Computed values

[HSE06 (relaxed in HSE06)] intact N2 molecule in the interstitial space of amorphous In–Ga–Zn oxide (In/Ga/Zn = 1/1/2), at a site beside a void where it rests at charge 0 as an N2 molecule, with N bonded to no metal, and N bonded to no metal, Fermi level at the conduction band minimum, against N2 gas (remark: a learned potential made the glass; not checked against measurements; without dispersion; one site in one model): formation energy (charge 0) = 0.60 eV
[PBE0-D3(BJ)//ωB97X-D3(BJ)] F⁻ production by DEA to gas-phase RuF3(OH) with RuF2(OH) as the neutral fragment (remark: not checked against measurements; a ground state's spin is unsure): thermochemical threshold energy at 0 K = 0.25 eV
[PBEsol (partly with r²SCAN force constants) + T-matrix and Boltzmann transport] 4H-SiC (space group P6_3mc), Ag-for-Si substitution, 4H polytype, hexagonal (h) Si site, neutral, 3 unpaired electrons, averaged over directions (remark: the same calculation in r2SCAN missed its lab check; leaves out scattering by the defect's spin or reorientation; from a small supercell, whose images affect the defect strongly): lattice thermal conductivity at 300 K (1e17 defects/cm³) = 419 W/(m K), lattice thermal conductivity at 300 K (1e18 defects/cm³) = 388 W/(m K), lattice thermal conductivity at 300 K (1e19 defects/cm³) = 301 W/(m K), lattice thermal conductivity at 300 K (1e20 defects/cm³) = 150 W/(m K)
[PBEsol (partly with r²SCAN force constants) + T-matrix and Boltzmann transport] beta-Si3N4 (space group P6_3/m), O-for-N substitution, 2c (on the threefold axis) N site, charge +1, no free-carrier scattering, 1e20 defects/cm³, averaged over directions (remark: the same calculation in r2SCAN missed its lab check on dopants that give free carriers; the defect's scattering is probably a little low; this method makes the pure crystal's conductivity far too high): lattice thermal conductivity at 300 K (free paths limited by boundaries to 20 nm) = 22.0 W/(m K), lattice thermal conductivity at 300 K (free paths limited by boundaries to 100 nm) = 53.8 W/(m K), lattice thermal conductivity at 300 K (free paths limited by boundaries to 1000 nm) = 108 W/(m K)
[RPBE-D3//r²SCAN+rVV10] trisilylamine adsorbed on bare Si(100), with buckled dimers (p(2×2)), coverage 0.85 per nm², intact (remark: the same calculation in r2SCAN+rVV10 missed its lab check; at best metastable, as a reacted form is lower in r2SCAN+rVV10): adsorption energy (negative if bound) = -0.75 eV
[HSE06] zinc-blende SiGe, Br interstitial migration, an ordered alloy, path: the lowest for long-range travel, charge +1 (remark: a rival form or path lies close; an unconfirmed saddle; not checked against measurements): migration volume (positive if pressure raises the barrier) = 3.7 Å³, slope of the migration barrier with tensile biaxial strain in the (001) plane (minimum over orientations) = -65 meV/%, slope of the migration barrier with tensile biaxial strain in the (001) plane (maximum over orientations) = 53 meV/%, slope of the migration barrier with tensile strain under uniaxial stress along [110] (minimum over orientations) = -62 meV/%, slope of the migration barrier with tensile strain under uniaxial stress along [110] (maximum over orientations) = 61 meV/%
[r²SCAN on r²SCAN+rVV10 geometries] 2H-MoSe2:Ta (P63/mmc, [Ta] = 3.2×10²⁰ cm⁻³, 2% of Mo sites), bulk layered crystal, periodic array of neutral dopants, at the undoped r2SCAN+rVV10 lattice, no spin-orbit coupling (remark: not checked against measurements): band velocity relative to the undoped band's (corrected for the array's band folding, at the Fermi surface) = 0.96, spectral weight kept by the unfolded band (at the Fermi surface) = 82 %, share of the band on Ta (at the Fermi surface) = 3.8 %, share of the band on the replaced atom before doping (at the Fermi surface) = 1.4 %
[LAK on r²SCAN geometries] amorphous In-Ga-Zn oxide (In:Ga:Zn = 4:2:3), In atom (bonded to 4 O and 1 H; to 5 O without the defect; 2.02 Å from the defect) at interstitial H (charge -1; as H on metal; nearest metals In at 1.8 Å, In at 2.0 Å, Ga at 2.8 Å, Zn at 3.3 Å and Zn at 3.4 Å) (remark: such values missed their lab check, which had only other elements; a learned potential made the glass; usually not the lowest form at this charge; includes a lasting rearrangement of the glass): quadrupole coupling C_Q of ¹¹⁵In = -116 MHz